Relaxed structures from a DFT study of N on S's site next to W on Mo's site in MoS2 (P63/mmc); 2H polytype, at the measured lattice

They can include metastable forms, forms that only their symmetry keeps from distorting, and reference structures, such as a clean host or a free molecule. Many lattices were held, and may come from another functional. Learned potentials proposed many of the starting structures, and made any amorphous part.

A supercell with the defect (23 Mo, 1 N, 47 S and 1 W atoms, charge -1), relaxed in r2SCAN:
72
Lattice="0 10.9777 0 9.507 -5.4889 0 -3.169 0 -12.324" pbc="T T T"
S 6.277 -1.827 -10.8
S -1.597 0.909 -10.811
S 1.599 0.857 -10.8
S 4.728 0.851 -10.8
S 3.165 3.642 -10.811
S 6.334 3.65 -10.818
S -0.003 3.651 -10.818
S -1.578 6.4 -10.812
S 1.617 6.44 -10.801
S 4.715 6.434 -10.801
S 0.053 9.15 -10.801
N 3.178 -1.829 -10.262
Mo 6.321 -3.667 -9.254
Mo -0.011 1.815 -9.261
Mo 3.159 1.814 -9.253
Mo 6.344 1.816 -9.262
Mo -1.586 4.575 -9.262
Mo 1.587 4.566 -9.261
Mo 4.743 4.563 -9.26
Mo 0.007 7.317 -9.256
Mo -1.587 10.058 -9.261
Mo 1.664 -0.969 -9.217
W 4.659 -0.977 -9.227
Mo 3.168 7.409 -9.216
S 6.324 -1.827 -7.705
S -1.595 0.908 -7.708
S 1.574 0.897 -7.702
S 4.754 0.89 -7.706
S 3.164 3.648 -7.707
S 6.335 3.648 -7.711
S -0.004 3.651 -7.712
S -1.58 6.399 -7.709
S 1.592 6.4 -7.704
S 4.738 6.394 -7.702
S 0.004 9.148 -7.703
S 3.168 -1.836 -7.532
S 6.338 -3.653 -4.629
S 1.583 -0.907 -4.623
S 4.755 -0.906 -4.626
S 7.924 -0.908 -4.63
S 0 1.836 -4.627
S 3.17 1.836 -4.626
S 6.339 1.836 -4.628
S 1.585 4.582 -4.626
S 4.754 4.581 -4.627
S 7.923 4.581 -4.627
S 0.002 7.326 -4.627
S 3.17 7.324 -4.624
Mo 7.922 -4.566 -3.073
Mo 3.172 -1.822 -3.072
Mo 6.34 -1.823 -3.076
Mo 1.585 0.923 -3.071
Mo 4.756 0.921 -3.071
Mo 7.924 0.92 -3.073
Mo 0 3.667 -3.073
Mo 3.17 3.666 -3.073
Mo 6.339 3.665 -3.074
Mo 1.587 6.411 -3.071
Mo 4.756 6.411 -3.071
Mo 0.001 9.155 -3.071
S 6.34 -3.647 -1.517
S 1.586 -0.908 -1.518
S 4.76 -0.911 -1.516
S 7.919 -0.91 -1.518
S -0.002 1.838 -1.518
S 3.17 1.836 -1.518
S 6.339 1.835 -1.518
S 1.584 4.58 -1.518
S 4.755 4.58 -1.519
S 7.922 4.581 -1.518
S 0 7.324 -1.518
S 3.172 7.326 -1.516

A supercell with the defect (23 Mo, 1 N, 47 S and 1 W atoms, charge -1), relaxed in HSE06:
72
Lattice="0 10.9777 0 9.507 -5.4889 0 -3.169 0 -12.324" pbc="T T T"
S 6.28 -1.828 -10.786
S -1.598 0.909 -10.795
S 1.598 0.857 -10.784
S 4.729 0.854 -10.785
S 3.164 3.642 -10.795
S -0.002 3.65 -10.801
S 6.334 3.65 -10.801
S -1.577 6.4 -10.797
S 1.617 6.439 -10.785
S 4.714 6.433 -10.785
S 0.052 9.15 -10.785
N 3.176 -1.831 -10.254
Mo 6.321 -3.668 -9.255
Mo -0.012 1.814 -9.261
Mo 3.158 1.814 -9.253
Mo 6.345 1.816 -9.262
Mo -1.585 4.577 -9.262
Mo 1.588 4.566 -9.261
Mo 4.741 4.563 -9.26
Mo 0.007 7.317 -9.257
Mo -1.586 10.06 -9.261
Mo 1.666 -0.97 -9.218
W 4.655 -0.979 -9.23
Mo 3.168 7.411 -9.217
S 6.323 -1.828 -7.723
S -1.596 0.908 -7.724
S 1.574 0.894 -7.719
S 4.752 0.89 -7.723
S 3.164 3.647 -7.723
S 6.335 3.648 -7.728
S -0.004 3.651 -7.728
S -1.579 6.399 -7.725
S 1.593 6.402 -7.722
S 4.736 6.396 -7.719
S 0.006 9.148 -7.721
S 3.166 -1.837 -7.549
S 6.338 -3.653 -4.612
S 1.584 -0.906 -4.607
S 4.755 -0.906 -4.609
S 7.924 -0.907 -4.612
S 0.001 1.837 -4.609
S 3.17 1.836 -4.609
S 6.339 1.836 -4.61
S 1.586 4.582 -4.609
S 4.755 4.582 -4.609
S 7.923 4.581 -4.609
S 0.002 7.326 -4.609
S 3.171 7.324 -4.607
Mo 7.923 -4.566 -3.072
Mo 3.172 -1.822 -3.071
Mo 6.34 -1.823 -3.075
Mo 1.585 0.923 -3.07
Mo 4.756 0.921 -3.07
Mo 7.924 0.92 -3.072
Mo 0 3.667 -3.072
Mo 3.171 3.666 -3.072
Mo 6.34 3.665 -3.072
Mo 1.587 6.411 -3.07
Mo 4.757 6.411 -3.07
Mo 0.001 9.155 -3.07
S 6.34 -3.648 -1.532
S 1.586 -0.908 -1.533
S 4.759 -0.91 -1.532
S 7.92 -0.91 -1.533
S -0.002 1.838 -1.534
S 3.17 1.836 -1.534
S 6.34 1.835 -1.534
S 1.585 4.58 -1.534
S 4.755 4.58 -1.534
S 7.922 4.581 -1.534
S 0 7.324 -1.534
S 3.172 7.327 -1.532

A supercell with the defect (23 Mo, 1 N, 47 S and 1 W atoms, charge -1), relaxed in PBEsol:
72
Lattice="0 10.9777 0 9.507 -5.4889 0 -3.169 0 -12.324" pbc="T T T"
S 6.282 -1.832 -10.796
S -1.598 0.904 -10.807
S 1.596 0.855 -10.795
S 4.73 0.852 -10.795
S -0.003 3.647 -10.814
S 3.164 3.639 -10.806
S 6.332 3.646 -10.814
S -1.58 6.395 -10.808
S 1.615 6.432 -10.795
S 4.714 6.427 -10.795
S 0.047 9.146 -10.796
N 3.174 -1.835 -10.254
Mo 6.321 -3.671 -9.253
Mo -0.011 1.812 -9.261
Mo 3.158 1.811 -9.251
Mo 6.342 1.814 -9.261
Mo -1.585 4.569 -9.261
Mo 1.585 4.562 -9.259
Mo 4.742 4.56 -9.258
Mo 0.005 7.312 -9.255
Mo -1.589 10.053 -9.26
Mo 1.661 -0.974 -9.217
W 4.659 -0.98 -9.226
Mo 3.166 7.403 -9.215
S 6.326 -1.832 -7.707
S -1.596 0.903 -7.711
S 1.573 0.891 -7.705
S 4.753 0.888 -7.708
S -0.004 3.646 -7.714
S 3.163 3.644 -7.709
S 6.334 3.644 -7.713
S -1.581 6.395 -7.712
S 1.591 6.396 -7.707
S 4.736 6.391 -7.705
S 0.003 9.144 -7.706
S 3.164 -1.842 -7.532
S 6.339 -3.65 -4.628
S 1.584 -0.902 -4.622
S 4.756 -0.902 -4.627
S 7.926 -0.903 -4.628
S 0.002 1.84 -4.624
S 3.17 1.84 -4.624
S 6.34 1.84 -4.625
S 1.587 4.587 -4.623
S 4.755 4.585 -4.624
S 7.924 4.585 -4.624
S 0.004 7.33 -4.624
S 3.171 7.328 -4.623
Mo 7.924 -4.562 -3.074
Mo 3.173 -1.818 -3.074
Mo 6.341 -1.819 -3.079
Mo 1.586 0.927 -3.072
Mo 4.757 0.925 -3.073
Mo 7.925 0.925 -3.074
Mo 0.002 3.671 -3.074
Mo 3.172 3.67 -3.073
Mo 6.341 3.669 -3.074
Mo 1.589 6.415 -3.071
Mo 4.757 6.415 -3.072
Mo 0.003 9.159 -3.071
S 6.34 -3.644 -1.523
S 1.588 -0.904 -1.522
S 4.759 -0.906 -1.524
S 7.921 -0.905 -1.524
S -0.001 1.842 -1.522
S 3.172 1.84 -1.522
S 6.34 1.838 -1.522
S 1.585 4.584 -1.522
S 4.756 4.584 -1.522
S 7.923 4.585 -1.522
S 0.001 7.328 -1.522
S 3.174 7.331 -1.52

A supercell with the defect (23 Mo, 1 N, 47 S and 1 W atoms, charge -1), relaxed in RPBE:
72
Lattice="0 10.9777 0 9.507 -5.4889 0 -3.169 0 -12.324" pbc="T T T"
S 6.282 -1.832 -10.816
S -1.596 0.905 -10.824
S 1.597 0.856 -10.814
S 4.729 0.854 -10.814
S -0.003 3.648 -10.831
S 3.164 3.641 -10.824
S 6.333 3.647 -10.831
S -1.58 6.396 -10.825
S 1.615 6.435 -10.814
S 4.716 6.43 -10.814
S 0.048 9.147 -10.815
N 3.175 -1.833 -10.285
Mo 6.322 -3.671 -9.255
Mo -0.01 1.813 -9.262
Mo 3.158 1.813 -9.253
Mo 6.341 1.814 -9.263
Mo -1.586 4.57 -9.262
Mo 1.585 4.564 -9.261
Mo 4.743 4.562 -9.26
Mo 0.005 7.313 -9.257
Mo -1.587 10.054 -9.262
Mo 1.659 -0.97 -9.22
W 4.662 -0.977 -9.23
Mo 3.167 7.402 -9.219
S 6.326 -1.832 -7.693
S -1.595 0.904 -7.696
S 1.574 0.894 -7.691
S 4.752 0.891 -7.694
S -0.004 3.648 -7.699
S 3.164 3.647 -7.695
S 6.335 3.646 -7.698
S -1.582 6.396 -7.697
S 1.591 6.398 -7.692
S 4.738 6.393 -7.69
S 0.003 9.144 -7.692
S 3.165 -1.84 -7.527
S 6.339 -3.65 -4.64
S 1.585 -0.904 -4.635
S 4.756 -0.904 -4.638
S 7.924 -0.905 -4.641
S 0.001 1.839 -4.638
S 3.171 1.838 -4.638
S 6.339 1.838 -4.639
S 1.586 4.585 -4.638
S 4.755 4.585 -4.638
S 7.924 4.584 -4.638
S 0.002 7.328 -4.638
S 3.172 7.327 -4.635
Mo 7.923 -4.563 -3.071
Mo 3.173 -1.819 -3.07
Mo 6.341 -1.82 -3.074
Mo 1.586 0.926 -3.07
Mo 4.756 0.923 -3.07
Mo 7.924 0.923 -3.071
Mo 0 3.67 -3.071
Mo 3.171 3.669 -3.072
Mo 6.34 3.667 -3.072
Mo 1.588 6.414 -3.069
Mo 4.758 6.414 -3.069
Mo 0.002 9.158 -3.07
S 6.34 -3.644 -1.501
S 1.587 -0.905 -1.504
S 4.76 -0.908 -1.501
S 7.92 -0.908 -1.502
S -0.001 1.84 -1.504
S 3.171 1.839 -1.504
S 6.34 1.837 -1.504
S 1.585 4.582 -1.505
S 4.756 4.583 -1.505
S 7.923 4.584 -1.505
S 0 7.327 -1.504
S 3.173 7.329 -1.502
